Calculations on Mg on Al's site next to interstitial H in rhombohedral LaAlO3 (R-3c) (charge -2, C1 symmetry, local vibrational mode: the 2nd highest of 3) with r²SCAN (remark: may depend on the cell's size and k-points) yield a vibrational frequency in the harmonic approximation of 1170 cm⁻¹ and a harmonic wavenumber with deuterium substituted for the hydrogen atom of the defect of 856 cm⁻¹.

Calculations on Pd in an interstitial position in InAl3P4 (P-43m) (ordered alloy, elemental reference states for all atomic chemical potentials) with r2SCAN with HSE06 band edges (remark: a lower state may be missing; not checked against measurements) yield an E_form (EF at midgap) of 0.71 eV and a thermodynamically stable charge state at EF = E_VBM + Eg/2 of 0.00 e.

Calculations on the reaction Sr* + PMe3(g) → Sr(PMe3)* at a top Sr atom (originally bonded to 7 F) on SrF2(111) (cell area 1.29 nm²) with HSE06-D3(BJ)//r2SCAN+rVV10 (remark: not checked against measurements) yield a reaction energy of the ligand uptake step of -0.70 eV.

Calculations on an O atom (bonded to 1 Ga and 3 Zn; 2.60 Å from the defect) at an O vacancy holding one H (charge -1; as H on metal; the missing O was bonded to 2 Ga and 1 Zn; nearest metals Ga at 1.5 Å, Ga at 1.7 Å, Zn at 2.1 Å, Zn at 3.2 Å and Zn at 3.4 Å) in amorphous In-Ga-Zn oxide (In:Ga:Zn = 1:1:2) with r²SCAN (remark: such values missed their lab check; a learned potential made the glass; metals trap two of the electrons, and in HSE06 such forms are almost never as stable as charge +1) yield a ¹⁷O quadrupole coupling constant (C_Q) of 3.01 MHz and a quadrupolar asymmetry of 0.39.

Calculations on gold in place of an palladium atom in amorphous Pd80Si20 (mean of the per-site values) with RPBE on r2SCAN geometries (remark: the same calculation in r2SCAN missed its lab check; a learned potential made the glass; sites were chosen for an easy hop of the host's atom) yield a Q − Q_self for the vacancy hop, with Pd as the self-diffusing atom (barrier difference less binding) of -0.22 eV.

With rev-vdW-DF2, we obtain for NH3 adsorbed on Ru(10-15) precovered with 1.8 acac per nm² (1.69 nm² cell, acac: acetylacetonate) (remark: this method missed its lab check on clean surfaces) an Ead (negative = bound) of -1.68 eV.

Calculations on a single Ga adatom on monolayer MoS2 with HSE06+D3(BJ)//r2SCAN+rVV10 (remark: the same calculation in r2SCAN+rVV10 missed its lab check on metal adatoms; D3's coefficients switch near this geometry) yield an energy of adsorption from the free atom (negative for stable adsorption) of -1.555 eV.

Calculations on the recoil ejection of HfCl from the surface of aminated monoclinic HfO2(001), with 3.8 bridging NH2 and 3.8 bridging OH per nm², then modified (added HCl: 1.9 per nm²) (collective outward surface-normal recoil of 25.11 eV on HfCl with its co-shared ligands, 6 Hf-O and 1 Cl-Hf substrate bonds, Hf 3.18 Å below the highest atom, 1.06 nm² cell, 0 K, one trajectory, ejecta = kicked atoms and ligands that came along, less those that separated) with r2SCAN molecular dynamics (remark: may be off, as the trajectory didn't conserve energy well) yield a magnetic moment within the departing fragment's atomic spheres at 369.41 fs of 0.00 Bohr magnetons, a magnetic moment within the departing fragment's atomic spheres at 423.79 fs of 0.00 Bohr magnetons and a magnetic moment within the departing fragment's atomic spheres at 479.97 fs of 0.00 Bohr magnetons.